Computed values

compound, symmetry, case, method, density of states within about 0.4 eV of the Fermi level [states/eV per atom]
triclinic ordered Ge0.4Si0.6C, P1, -, GFN1-xTB (tight binding), 0.148
MgZn2-type BaMg2, -, "Sr_Ba center, 1 in 12", optB88-vdW, 0.825
Pd5Ag4, I4/mmm, "neutral Ag vacancy, 27-atom cell", HSE06 hybrid DFT, 0.413
Ca2Pt3Cu, R-3m, "neutral Cu vacancy, 24-atom cell", HSEsol, 0.401